Relaxed structures from a DFT study of Pd on Al's site in In3AlAs4 (P-43m)

They can include metastable forms and reference structures, such as a clean host or a free molecule. Learned potentials proposed many of the starting structures, and made any amorphous part.

A periodic cell (Al5As24In18Pd, charge -1), relaxed in r2SCAN+rVV10:
48
Lattice="-5.9727 -5.9727 5.9727 -5.9727 5.9727 5.9727 -5.9727 0 -11.9455" pbc="T T T"
As -7.467 -1.246 -10.448
As -7.483 1.452 -7.401
Al -6.038 0.007 -6.007
In -8.984 3.109 -6.002
In -9 -3.115 -5.948
As -7.453 -1.453 -4.579
As -10.538 1.51 -4.572
As -4.611 1.464 -4.611
As -10.47 -4.736 -4.49
In -14.8 -0.045 -3.085
In -3.074 0.018 -3.096
In -11.906 -3.106 -3.023
In -5.987 -2.965 -2.998
In -8.993 0.026 -3.038
In -11.972 3.098 -3.016
As -10.531 -1.435 -1.476
As -4.566 -1.398 -1.455
As -13.336 1.441 -1.474
As -7.414 1.416 -1.452
As -10.508 4.558 -1.399
In -8.964 -2.943 -0.002
Al -11.933 0.008 -0.01
Al -5.991 0.003 0.011
In -8.96 2.967 -0.002
As -7.412 4.559 1.399
As -13.354 -1.398 1.455
As -7.393 -1.441 1.476
As -10.506 1.42 1.452
As -4.587 1.44 1.467
In -6.008 -3.107 3.018
In -11.933 -2.965 2.998
In -8.926 0.028 3.035
In -5.946 3.095 3.009
In -14.845 0.018 3.095
In -3.122 -0.035 3.082
As -7.45 -4.734 4.49
As -4.617 -1.52 4.61
As -10.47 -1.446 4.576
As -13.312 1.468 4.612
As -7.379 1.51 4.57
In -8.923 -3.112 5.937
Al -11.886 0.013 6.005
Al -5.974 0.015 5.974
In -8.928 3.112 5.998
Pd -5.973 5.923 5.971
As -7.33 -1.523 7.331
As -10.432 1.453 7.399
As -10.453 -1.254 10.45

A periodic cell (Al5As24In18Pd, charge -1, atomic moments summing to 1.3 μB), relaxed in r2SCAN+rVV10:
48
Lattice="-5.9727 -5.9727 5.9727 -5.9727 5.9727 5.9727 -5.9727 0 -11.9455" pbc="T T T"
As -7.398 1.419 -7.417
In -8.976 -3.019 -5.959
Al -5.969 0.007 -5.982
In -8.945 3.012 -6.023
As -10.553 -4.605 -4.6
As -7.414 -1.42 -4.558
As -10.522 1.482 -4.557
As -4.537 1.441 -4.545
In -11.922 -3.027 -3.024
In -5.982 -2.967 -2.988
In -14.866 -0.034 -3.042
In -8.977 0.025 -3.01
In -2.976 0.021 -2.97
In -11.988 3.034 -3.004
As -16.408 -1.375 -1.482
As -10.526 -1.422 -1.448
As -4.55 -1.422 -1.43
As -13.371 1.433 -1.442
As -7.401 1.434 -1.439
As -10.51 4.549 -1.434
In -8.962 -2.958 -0.002
Al -11.95 0.01 -0.003
Al -5.973 0.007 0.004
In -8.959 2.989 -0.003
As -13.371 -1.423 1.428
As -7.395 -1.426 1.448
As -10.517 1.435 1.436
As -4.55 1.433 1.436
As -7.409 4.549 1.433
As -1.512 -1.368 1.481
In -11.937 -2.966 2.985
In -5.994 -3.028 3.022
In -14.944 0.02 2.967
In -8.943 0.025 3.007
In -3.054 -0.029 3.04
In -5.93 3.031 2.998
As -13.384 1.443 4.543
As -7.37 -4.604 4.601
As -10.509 -1.415 4.556
As -4.586 -1.446 4.586
As -7.397 1.482 4.555
In -8.947 -3.016 5.951
Al -11.954 0.01 5.982
Al -5.975 0.026 5.973
In -8.971 3.015 6.018
Pd -5.973 5.825 5.969
As -7.362 -1.449 7.358
As -10.518 1.42 7.416

A periodic cell (Al5As24In18Pd, charge +1), relaxed in r2SCAN+rVV10:
48
Lattice="-5.9727 -5.9727 5.9727 -5.9727 5.9727 5.9727 -5.9727 0 -11.9455" pbc="T T T"
As -7.419 1.441 -7.403
In -8.958 -3.038 -6.011
Al -5.99 0.007 -5.965
In -8.935 3.046 -5.98
As -10.552 -4.67 -4.644
As -7.441 -1.444 -4.566
As -10.515 1.497 -4.566
As -4.538 1.439 -4.538
In -14.802 0.008 -3.107
In -11.947 -3.067 -3.046
In -5.986 -2.976 -3.002
In -8.971 0.022 -3.009
In -3.017 -0.036 -2.985
In -11.933 3.085 -3.035
As -10.518 -1.46 -1.483
As -16.356 -1.286 -1.501
As -13.34 1.461 -1.495
As -4.589 -1.414 -1.421
As -7.402 1.425 -1.43
As -10.513 4.568 -1.418
In -8.961 -2.971 -0.003
Al -11.928 0.014 -0.046
Al -5.996 0.01 0.044
In -8.959 2.98 -0.002
As -13.33 -1.413 1.419
As -10.515 1.425 1.429
As -7.408 4.571 1.418
As -7.402 -1.465 1.485
As -1.567 -1.275 1.505
As -4.584 1.462 1.487
In -5.966 -3.066 3.041
In -11.931 -2.976 2.999
In -14.903 -0.041 2.984
In -8.949 0.021 3.005
In -5.988 3.081 3.027
In -3.119 0.022 3.106
As -13.385 1.441 4.532
As -7.371 -4.665 4.644
As -4.608 -1.465 4.606
As -10.484 -1.436 4.564
As -7.404 1.496 4.564
In -8.965 -3.036 6.001
Al -11.933 0.012 5.965
Al -5.975 0.045 5.973
In -8.976 3.05 5.98
Pd -5.974 5.755 5.97
As -7.339 -1.468 7.337
As -10.495 1.438 7.405

A periodic cell (Al5As24In18Pd, charge +1, atomic moments summing to 1.3 μB), relaxed in r2SCAN+rVV10:
48
Lattice="-5.9727 -5.9727 5.9727 -5.9727 5.9727 5.9727 -5.9727 0 -11.9455" pbc="T T T"
As -7.438 1.448 -7.397
In -8.96 -3.034 -5.988
Al -6.006 0.002 -5.978
In -8.969 3.045 -5.961
As -7.43 -1.445 -4.555
As -4.571 1.447 -4.572
As -10.52 1.462 -4.559
As -10.499 -4.643 -4.526
In -11.945 -3.031 -2.998
In -5.977 -2.983 -2.998
In -14.862 0.007 -3.045
In -8.964 0.014 -3.005
In -3.049 -0.022 -3.047
In -11.914 3.041 -3.002
As -10.511 -1.439 -1.46
As -13.351 1.443 -1.462
As -4.57 -1.412 -1.435
As -7.403 1.424 -1.437
As -10.511 4.563 -1.408
In -8.961 -2.974 -0.004
Al -11.928 0.004 -0.017
Al -5.994 0.002 0.018
Pd -0.007 -0.004 0.005
In -8.959 2.97 -0.003
As -13.348 -1.413 1.432
As -10.512 1.425 1.436
As -7.408 4.563 1.407
As -7.409 -1.444 1.458
As -1.456 -1.329 1.453
As -4.571 1.444 1.458
In -11.94 -2.982 2.994
In -5.972 -3.032 2.992
In -14.868 -0.025 3.041
In -8.953 0.012 3.002
In -3.059 0.013 3.043
In -6.002 3.041 2.995
As -7.424 -4.642 4.528
As -4.578 -1.474 4.574
As -10.492 -1.441 4.553
As -13.35 1.449 4.566
As -7.397 1.462 4.556
In -8.96 -3.033 5.98
Al -11.916 0.005 5.975
Al -5.975 0.01 5.974
In -8.948 3.045 5.954
As -7.372 -1.473 7.371
As -10.48 1.446 7.398
As -10.502 -1.326 10.502

A periodic cell (Al5As24In18Pd, charge +3), relaxed in r2SCAN+rVV10 with forces of up to 0.16 eV/Å left:
48
Lattice="-5.9727 -5.9727 5.9727 -5.9727 5.9727 5.9727 -5.9727 0 -11.9455" pbc="T T T"
As -7.405 1.431 -7.406
In -8.944 -2.998 -6.006
Al -5.993 -0.019 -5.966
In -8.97 2.981 -5.946
As -10.556 -4.628 -4.597
As -10.52 1.414 -4.554
As -4.555 1.425 -4.56
As -7.421 -1.45 -4.539
In -11.981 -2.998 -3.003
In -8.948 -0.004 -2.979
In -3.038 -0.041 -3.013
In -11.89 2.985 -2.99
In -5.981 2.966 -2.993
As -10.506 -1.46 -1.46
As -13.386 1.425 -1.457
As -4.573 -1.428 -1.423
As -7.398 1.422 -1.428
As -10.516 4.559 -1.427
In -8.969 -3.006 -0.013
Al -11.941 -0.017 -0.042
Al -5.997 -0.007 0.019
In -8.965 2.965 -0.006
As -7.434 -1.451 1.43
As -13.359 -1.436 1.403
As -1.416 -1.384 1.412
As -10.537 1.42 1.407
As -4.553 1.431 1.445
As -7.411 4.562 1.416
In -5.97 -2.986 2.973
In -14.891 -0.053 2.992
In -8.986 0.001 2.959
In -3.018 0.025 3.016
In -11.949 2.967 2.975
In -6.042 2.988 2.981
As -4.561 -1.464 4.55
As -10.513 -1.446 4.515
As -13.381 1.425 4.534
As -7.423 1.419 4.541
As -7.376 -4.621 4.574
Al -11.94 -0.018 5.943
In -8.961 2.993 5.939
In -8.993 -2.997 5.983
Al -5.986 -0.008 5.965
Pd -5.995 5.951 5.966
As -7.415 -1.457 7.383
As -10.539 1.434 7.394
In -8.956 0.03 8.914
As -10.561 -1.369 10.551

A periodic cell (Al5As24In18Pd, charge -3), relaxed in r2SCAN+rVV10:
48
Lattice="-5.9727 -5.9727 5.9727 -5.9727 5.9727 5.9727 -5.9727 0 -11.9455" pbc="T T T"
As -7.379 1.399 -7.453
As -10.526 -1.435 -7.38
As -10.556 4.564 -7.351
In -8.962 2.975 -6.077
Pd -11.924 -5.94 -5.966
Al -11.939 -0.001 -5.964
Al -5.946 0.021 -6.011
In -8.978 -2.98 -5.888
As -10.53 -4.55 -4.552
As -13.351 -1.438 -4.552
As -4.542 1.457 -4.566
As -13.314 4.569 -4.586
As -7.361 -1.379 -4.536
As -10.52 1.464 -4.542
In -11.869 -2.987 -2.999
In -8.97 0.03 -2.998
In -2.949 0.084 -2.97
In -12.054 2.978 -2.984
In -5.962 -2.944 -2.948
In -14.945 -0.107 -2.94
As -10.513 4.529 -1.454
As -10.529 -1.365 -1.393
As -4.488 -1.423 -1.415
As -13.413 1.408 -1.38
As -7.391 1.454 -1.44
In -8.953 -2.927 0.009
Al -5.933 0.025 -0.029
In -8.954 3.01 0.006
Al -11.975 0.025 0.05
As -13.418 -1.426 1.433
As -7.38 -1.365 1.414
As -4.489 1.41 1.393
As -10.519 1.458 1.457
As -7.393 4.526 1.469
In -2.961 -0.111 2.947
In -6.034 -2.988 3.013
In -11.947 -2.947 2.967
In -8.942 0.031 3.013
In -14.954 0.085 2.984
In -5.852 2.974 2.997
As -7.362 -4.561 4.568
As -10.543 -1.383 4.554
As -13.362 1.457 4.587
As -7.385 1.46 4.555
In -8.919 -2.986 5.893
Al -11.957 0.021 6.031
In -8.935 2.98 6.085
As -10.521 1.405 7.462

A periodic cell (Al5As24In18Pd, charge -2, atomic moments summing to 0.7 μB), relaxed in r2SCAN+rVV10:
48
Lattice="-5.9727 -5.9727 5.9727 -5.9727 5.9727 5.9727 -5.9727 0 -11.9455" pbc="T T T"
As -7.397 -1.323 -10.5
As -10.555 -1.478 -7.351
As -7.433 1.428 -7.418
Pd -11.937 -5.939 -5.968
Al -11.94 0.01 -5.964
Al -5.991 0.016 -6.006
In -8.971 3.05 -6.034
In -8.983 -3.051 -5.915
As -13.32 -1.481 -4.581
As -7.405 -1.416 -4.554
As -10.525 1.488 -4.554
As -4.577 1.465 -4.591
As -10.485 -4.631 -4.496
In -11.886 -3.041 -2.997
In -5.971 -2.953 -2.969
In -14.869 -0.081 -3.01
In -8.976 0.032 -3.016
In -3.016 0.052 -3.04
In -12.004 3.042 -2.997
As -10.525 -1.391 -1.429
As -4.525 -1.406 -1.434
As -16.475 -1.329 -1.431
As -13.368 1.426 -1.43
As -7.397 1.439 -1.444
As -10.505 4.546 -1.42
In -8.955 -2.929 0.009
Al -11.949 0.024 0.024
Al -5.958 0.019 -0.005
In -8.951 2.989 0.007
As -13.381 -1.406 1.448
As -7.38 -1.398 1.449
As -4.534 1.424 1.439
As -7.396 4.545 1.437
As -10.506 1.442 1.461
In -11.934 -2.951 2.985
In -6.013 -3.045 3.015
In -3.034 -0.077 3.022
In -8.928 0.033 3.03
In -5.891 3.039 3.007
In -14.887 0.053 3.053
As -7.423 -4.631 4.515
As -10.504 -1.409 4.57
As -13.331 1.467 4.61
As -7.376 1.489 4.567
In -8.924 -3.046 5.922
Al -11.915 0.022 6.024
In -8.927 3.054 6.042
As -10.465 1.432 7.432

A periodic cell (Al5As24In18Pd, atomic moments summing to 0.7 μB), relaxed in r2SCAN+rVV10:
48
Lattice="-5.9727 -5.9727 5.9727 -5.9727 5.9727 5.9727 -5.9727 0 -11.9455" pbc="T T T"
As -7.442 1.453 -7.391
In -8.988 -3.075 -5.977
Al -6.009 0.008 -5.975
In -8.959 3.08 -5.985
As -10.546 -4.699 -4.583
As -7.451 -1.449 -4.571
As -4.564 1.449 -4.56
As -10.528 1.507 -4.564
In -14.798 0 -3.113
In -11.929 -3.074 -3.031
In -5.987 -2.971 -3.002
In -8.981 0.027 -3.022
In -3.023 -0.002 -3.02
In -11.95 3.086 -3.008
As -10.522 -1.446 -1.479
As -16.372 -1.288 -1.532
As -13.343 1.449 -1.477
As -4.577 -1.404 -1.442
As -7.407 1.423 -1.44
As -10.509 4.568 -1.405
In -8.962 -2.96 -0.002
Al -11.93 0.008 -0.026
Al -5.994 0.004 0.026
In -8.959 2.977 -0.002
As -13.343 -1.403 1.441
As -10.511 1.425 1.438
As -7.412 4.57 1.404
As -7.401 -1.451 1.479
As -1.548 -1.278 1.534
As -4.582 1.45 1.469
In -5.986 -3.074 3.028
In -11.932 -2.97 3
In -14.897 -0.003 3.019
In -8.94 0.027 3.019
In -5.97 3.084 3.001
In -3.123 0.013 3.109
As -7.375 -4.699 4.584
As -4.612 -1.483 4.611
As -10.473 -1.445 4.57
As -13.359 1.451 4.558
As -7.392 1.507 4.562
In -8.932 -3.075 5.967
Al -11.914 0.012 5.974
Al -5.975 0.039 5.973
In -8.954 3.084 5.984
Pd -5.973 5.74 5.972
As -7.334 -1.487 7.331
As -10.474 1.452 7.392

A periodic cell (Al5As24In18Pd, atomic moments summing to 1.9 μB), relaxed in r2SCAN+rVV10:
48
Lattice="-5.9727 -5.9727 5.9727 -5.9727 5.9727 5.9727 -5.9727 0 -11.9455" pbc="T T T"
As -7.399 1.43 -7.414
In -8.96 -2.982 -5.971
Al -5.972 0.006 -5.977
In -8.963 2.987 -5.983
As -10.525 -4.551 -4.553
As -7.401 -1.422 -4.543
As -10.514 1.434 -4.545
As -4.541 1.439 -4.549
In -11.941 -2.982 -2.992
In -5.973 -2.978 -2.984
In -8.956 0.008 -2.988
In -2.987 0.005 -2.989
In -11.945 2.986 -2.987
As -10.515 -1.418 -1.429
As -4.541 -1.425 -1.428
As -13.385 1.431 -1.428
As -7.397 1.437 -1.432
As -10.516 4.549 -1.431
In -8.959 -2.976 -0.003
Al -11.952 0.005 0.002
Al -5.969 0.007 -0.002
Pd -0.007 0 0.005
In -8.962 2.985 -0.002
As -13.377 -1.428 1.427
As -7.404 -1.42 1.426
As -10.522 1.435 1.431
As -4.535 1.432 1.428
As -7.405 4.545 1.428
In -11.945 -2.979 2.982
In -5.975 -2.98 2.986
In -14.932 0.003 2.983
In -8.962 0.006 2.984
In -2.987 -0.011 2.984
In -5.972 2.989 2.986
As -7.391 -4.55 4.547
As -10.519 -1.421 4.54
As -4.548 -1.43 4.548
As -13.378 1.437 4.544
As -7.404 1.434 4.541
As -4.558 4.557 4.556
In -8.958 -2.985 5.964
Al -11.95 0.003 5.975
Al -5.975 0.003 5.974
In -8.959 2.983 5.976
As -7.402 -1.43 7.398
As -10.522 1.428 7.412
As -7.399 4.544 7.396
In -8.961 -0.009 8.959

A periodic cell (Al5As24In18Pd, charge +2, atomic moments summing to 0.6 μB), relaxed in r2SCAN+rVV10:
48
Lattice="-5.9727 -5.9727 5.9727 -5.9727 5.9727 5.9727 -5.9727 0 -11.9455" pbc="T T T"
As -7.409 1.437 -7.407
In -8.936 -2.999 -6.014
Al -5.985 0.002 -5.966
In -8.938 3.007 -5.952
As -10.53 -4.62 -4.604
As -7.422 -1.435 -4.55
As -10.512 1.456 -4.558
As -4.543 1.439 -4.545
In -14.862 0.021 -3.052
In -11.958 -3.02 -3.012
In -5.98 -2.984 -2.999
In -8.954 0.014 -2.991
In -3.03 -0.043 -3.003
In -11.903 3.038 -3.018
As -10.507 -1.448 -1.463
As -13.354 1.452 -1.473
As -4.582 -1.417 -1.419
As -16.438 -1.336 -1.429
As -7.396 1.428 -1.426
As -10.514 4.566 -1.421
In -8.961 -2.982 -0.004
Al -11.928 0.009 -0.035
Al -5.994 0.007 0.035
In -8.959 2.976 -0.004
As -13.338 -1.418 1.416
As -1.49 -1.336 1.439
As -10.519 1.429 1.425
As -7.405 4.566 1.421
As -7.412 -1.454 1.461
As -4.571 1.455 1.47
In -11.937 -2.985 2.995
In -5.959 -3.021 3.007
In -14.888 -0.047 2.999
In -8.963 0.012 2.986
In -3.058 0.029 3.049
In -6.014 3.038 3.012
As -10.5 -1.43 4.547
As -13.379 1.44 4.539
As -7.394 -4.617 4.608
As -4.576 -1.455 4.572
As -7.407 1.456 4.556
In -8.977 3.01 5.947
In -8.986 -2.998 6.006
Al -11.937 0.004 5.962
Al -5.975 0.018 5.973
Pd -5.977 5.911 5.975
As -7.374 -1.455 7.373
As -10.51 1.435 7.408

A periodic cell (Al5As24In18Pd, charge -2, atomic moments summing to 0.7 μB), relaxed in r2SCAN+rVV10 with forces of up to 0.20 eV/Å left:
48
Lattice="-5.9727 -5.9727 5.9727 -5.9727 5.9727 5.9727 -5.9727 0 -11.9455" pbc="T T T"
In -8.901 -0.109 -8.999
As -10.492 -1.437 -7.404
As -7.368 1.404 -7.437
In -8.98 2.967 -6.063
Al -11.92 -0.013 -5.994
Al -5.919 0.016 -5.998
In -8.939 -2.971 -5.924
As -13.328 -1.443 -4.573
As -10.528 -4.465 -4.545
As -7.339 -1.397 -4.549
As -10.518 1.438 -4.546
As -4.483 1.424 -4.543
In -11.884 -2.949 -2.955
In -8.949 0.004 -3.014
In -2.893 -0.001 -2.973
In -12.043 2.963 -2.998
As -7.369 1.415 -1.454
As -10.52 4.515 -1.469
As -4.479 -1.463 -1.446
As -10.49 -1.382 -1.383
As -13.415 1.386 -1.41
In -8.915 -2.984 -0.009
Pd -17.764 -0.04 0.042
Al -11.963 0.009 0.029
Al -5.913 -0.025 -0.045
In -8.951 2.974 -0.039
As -13.403 -1.45 1.412
As -7.348 -1.432 1.411
As -10.502 1.431 1.432
As -4.463 1.363 1.37
As -7.376 4.488 1.403
In -14.978 0.039 2.932
In -5.87 2.921 2.919
In -11.93 -2.98 2.954
In -5.943 -3.022 2.99
In -8.925 -0.012 2.972
In -11.924 2.991 2.993
As -10.471 -1.462 4.529
As -13.358 1.403 4.527
As -7.366 1.425 4.508
As -4.561 4.512 4.472
As -7.258 -4.63 4.57
In -8.853 -3.057 5.915
Al -11.93 -0.039 5.958
In -8.915 2.946 6.019
As -7.364 4.538 7.336
As -10.509 1.382 7.382
In -8.963 -0.092 8.933

A periodic cell (Al11As48In36Pd, charge +1), relaxed in r2SCAN+rVV10:
96
Lattice="5.9727 11.9455 5.9727 5.9727 5.9727 -11.9455 -5.9727 11.9455 -5.9727" pbc="T T T"
In 0 14.97 -14.959
As 1.448 16.476 -13.374
As 4.54 25.33 -13.37
Al -0.024 11.97 -11.947
In 2.991 14.906 -11.95
Al 0.013 17.89 -11.947
Al 5.972 17.892 -11.944
In 2.978 20.905 -11.947
Al 5.969 23.894 -11.941
As 7.344 19.383 -10.565
As 4.541 10.457 -10.542
As 1.43 13.36 -10.512
As -1.421 16.475 -10.503
As 4.528 16.484 -10.518
As 1.419 19.345 -10.526
As 4.52 22.481 -10.52
In 5.979 8.881 -9.009
In -0.002 8.968 -8.965
In 2.993 11.912 -8.977
In 8.951 11.951 -8.961
In 5.951 14.913 -8.975
In 2.981 17.928 -8.965
In 8.869 17.966 -9.017
In 5.942 20.918 -8.966
In 2.963 23.906 -8.966
In -2.99 11.969 -8.928
In 0.021 14.935 -8.946
As 4.553 7.373 -7.406
As 1.443 10.499 -7.404
As 7.395 10.481 -7.443
As -1.396 13.357 -7.384
As 4.537 13.354 -7.416
As 1.437 16.503 -7.387
As 7.374 16.497 -7.432
As 4.533 19.35 -7.4
As 10.447 19.262 -7.418
As 1.417 22.462 -7.41
As 7.368 22.487 -7.414
As 4.523 25.341 -7.416
In 2.982 2.991 -5.959
Al 0.021 5.961 -5.978
In 2.999 8.943 -5.974
In -2.948 8.957 -5.954
Al 0.022 11.915 -5.952
Al 5.966 11.917 -6.004
In -2.979 14.879 -5.954
In 2.983 14.916 -5.98
In 8.947 14.965 -6.005
Al -0.01 17.913 -5.952
Al 5.949 17.901 -5.978
In 2.972 20.905 -5.977
In 8.916 20.897 -6.027
As 7.39 13.38 -4.575
As 10.555 16.545 -4.604
As 7.384 19.344 -4.566
As 1.455 7.369 -4.541
As -1.386 10.487 -4.512
As 4.545 10.513 -4.544
As -4.476 13.219 -4.513
As 1.432 13.372 -4.54
As -1.438 16.473 -4.523
As 4.525 16.483 -4.545
As 1.408 19.38 -4.518
As 4.517 22.463 -4.537
In 2.992 5.941 -2.963
In 0.037 8.92 -2.967
In 5.965 8.945 -2.987
In 2.988 11.944 -2.984
In 0.017 14.931 -2.973
In 5.955 14.916 -2.997
In 2.978 17.93 -2.991
In 8.956 17.94 -3.014
In -2.895 11.93 -2.92
In -0.012 20.966 -2.935
As 7.409 16.466 -1.456
As 1.428 4.487 -1.412
As -1.415 7.372 -1.421
As 4.543 7.391 -1.413
As 1.445 10.507 -1.422
As -1.387 13.392 -1.386
As 4.547 13.366 -1.421
As 1.435 16.506 -1.427
As 4.563 19.335 -1.44
As 1.436 22.506 -1.326
Pd -0.004 0.074 -0.016
Al 0.004 5.932 0.005
In 2.994 8.952 0.016
Al 5.968 11.928 0.008
In 2.99 14.938 -0.007
As 1.419 7.391 1.42
As 7.39 13.363 1.443
As 4.554 16.478 1.433
As 1.429 19.355 1.426
As 4.523 10.537 1.453
In 5.939 14.891 3.008
In 2.985 17.922 2.977

A periodic cell (Al11As48In36Pd, atomic moments summing to 0.7 μB), relaxed in r2SCAN+rVV10 with forces of up to 0.16 eV/Å left:
96
Lattice="5.9727 11.9455 5.9727 5.9727 5.9727 -11.9455 -5.9727 11.9455 -5.9727" pbc="T T T"
As 1.44 16.472 -13.396
As 4.534 25.313 -13.371
In 2.985 14.911 -11.96
Al 0.012 17.88 -11.957
In 2.979 20.899 -11.956
Al 5.971 23.886 -11.943
As 7.359 19.364 -10.551
As 4.539 10.465 -10.542
As 1.431 13.359 -10.515
As -1.424 16.472 -10.507
As 4.532 16.476 -10.522
As 1.419 19.337 -10.533
As 4.52 22.471 -10.523
In 5.997 8.89 -9.022
In 2.995 11.912 -8.977
In 8.953 11.945 -8.96
In 5.96 14.912 -8.968
In 2.987 17.924 -8.969
In 8.905 17.977 -8.973
In -0.007 20.881 -8.961
In 5.948 20.91 -8.969
In 2.964 23.895 -8.96
In 5.954 26.876 -8.975
In -3.027 11.968 -8.891
In 0.015 14.925 -8.947
As 4.564 7.362 -7.431
As 1.441 10.491 -7.411
As 7.39 10.483 -7.44
As 4.54 13.346 -7.412
As -1.404 13.364 -7.378
As 1.441 16.497 -7.395
As 7.387 16.484 -7.426
As 4.538 19.346 -7.398
As 10.471 19.306 -7.396
As 1.415 22.454 -7.405
As 7.352 22.495 -7.413
As 4.519 25.317 -7.394
In -2.937 8.921 -5.958
In 2.998 8.919 -5.994
Al 0.013 11.905 -5.961
Al 5.954 11.897 -5.995
In 2.985 14.908 -5.981
In 8.926 14.917 -5.984
Al 0.008 17.916 -5.957
Al 5.964 17.893 -5.98
In 2.981 20.908 -5.97
In 8.923 20.916 -6.05
Al 5.939 23.899 -5.953
In -2.967 14.916 -5.935
As -4.484 13.272 -4.564
As 7.366 13.346 -4.564
As 10.56 16.454 -4.627
As 7.401 19.343 -4.58
As 1.45 7.363 -4.549
As -1.399 10.484 -4.518
As 4.53 10.49 -4.548
As 1.427 13.362 -4.545
As -1.415 16.494 -4.527
As 4.53 16.477 -4.549
As 1.418 19.376 -4.524
As 4.504 22.469 -4.506
In 8.995 17.911 -3.061
In 2.99 5.942 -2.966
In 0.029 8.919 -2.977
In 2.984 11.936 -2.985
In -2.934 11.95 -2.963
In 0.01 14.924 -2.976
In 5.956 14.909 -2.993
In 2.982 17.923 -2.995
In 5.976 20.895 -3
In -0.007 20.944 -2.929
As 7.432 16.468 -1.474
As 1.43 4.499 -1.419
As -1.417 7.371 -1.424
As 4.546 7.386 -1.415
As 1.442 10.499 -1.422
As -1.4 13.373 -1.401
As 4.544 13.356 -1.419
As 1.433 16.496 -1.432
As 4.578 19.314 -1.444
As 1.436 22.447 -1.306
Pd -0.005 0.033 -0.015
Al 0.007 5.932 0.004
In 3.001 8.951 0.022
Al 0.001 11.921 0
Al 5.967 11.921 0.021
In 2.986 14.93 -0.004
In 8.947 14.924 0.017
Al 6.005 17.887 -0.019
As 1.421 7.388 1.42
As 4.55 16.488 1.415
As 1.43 19.34 1.428
As 4.525 10.531 1.465
As 7.375 13.37 1.457
In 5.911 14.914 3.016
In 2.983 17.917 2.978

A periodic cell (Al11As48In36Pd, charge -1, atomic moments summing to 1.3 μB), relaxed in r2SCAN+rVV10:
96
Lattice="5.9727 11.9455 5.9727 5.9727 5.9727 -11.9455 -5.9727 11.9455 -5.9727" pbc="T T T"
In 2.995 23.903 -14.922
As 1.436 16.485 -13.375
As 4.545 25.343 -13.369
Al 0.003 17.911 -11.953
Al -0.017 11.956 -11.938
In 2.984 14.924 -11.947
In 2.984 20.918 -11.945
Al 5.973 23.913 -11.943
As 4.546 10.484 -10.53
As 1.431 13.366 -10.509
As -1.426 16.485 -10.515
As 4.547 16.483 -10.517
As 1.427 19.348 -10.519
As 7.371 19.366 -10.544
As 4.535 22.485 -10.518
In 6.007 8.925 -8.987
In 2.997 11.92 -8.97
In -0.003 14.924 -8.952
In 5.981 14.931 -8.95
In 2.991 17.921 -8.963
In 8.939 17.979 -8.97
In 5.962 20.922 -8.963
In 2.976 23.907 -8.951
In 5.947 26.888 -8.961
As 4.548 7.394 -7.413
As 1.43 10.51 -7.399
As 7.395 10.521 -7.406
As -1.433 13.369 -7.395
As 4.54 13.366 -7.406
As 1.431 16.491 -7.402
As 7.412 16.499 -7.407
As 4.546 19.35 -7.401
As 10.478 19.361 -7.411
As 1.422 22.465 -7.396
As 7.369 22.498 -7.41
As 4.532 25.325 -7.384
Al 0.012 5.972 -5.982
In 2.993 8.947 -5.979
Al -0.003 11.938 -5.968
Al 5.97 11.943 -5.971
In 2.989 14.93 -5.974
Al 0.006 17.921 -5.97
Al 5.984 17.916 -5.974
In 2.989 20.909 -5.969
In 8.937 20.915 -6.031
In -2.999 14.905 -5.936
In 8.977 14.963 -5.945
As 10.568 16.509 -4.564
As 7.415 19.347 -4.554
As 1.439 7.39 -4.54
As -1.421 10.509 -4.535
As 4.54 10.515 -4.544
As -4.533 13.312 -4.545
As 1.428 13.376 -4.542
As 7.394 13.38 -4.548
As -1.426 16.5 -4.544
As 4.546 16.491 -4.547
As 1.423 19.359 -4.542
As 4.543 22.465 -4.539
In 2.979 5.947 -2.972
In 0.006 8.95 -2.985
In 5.969 8.957 -2.983
In 2.984 11.947 -2.98
In -2.969 11.964 -2.975
In 0.003 14.945 -2.984
In 5.973 14.934 -2.981
In 2.993 17.933 -2.994
In 8.98 17.891 -3.015
In 0.031 20.942 -2.951
In 5.982 20.899 -3
In 2.965 23.862 -2.956
As 1.418 4.51 -1.422
As -1.424 7.39 -1.424
As 4.54 7.395 -1.427
As 1.433 10.509 -1.42
As -1.415 13.385 -1.413
As 4.543 13.374 -1.421
As 1.429 16.511 -1.432
As 7.409 16.489 -1.43
As 4.571 19.337 -1.439
As 1.434 22.471 -1.36
Pd -0.018 0.046 -0.03
Al 0.003 5.95 0.003
In 3 8.961 0.018
Al -0.003 11.943 -0.003
Al 5.97 11.943 0.019
In 2.984 14.948 -0.005
In 8.942 14.925 0.017
In 3.006 20.901 -0.023
As 1.427 7.396 1.428
As 4.539 16.517 1.409
As 1.429 19.368 1.427
As 4.54 10.529 1.454
As 7.391 13.371 1.455
In 5.911 14.927 2.989
In 2.975 17.931 2.976
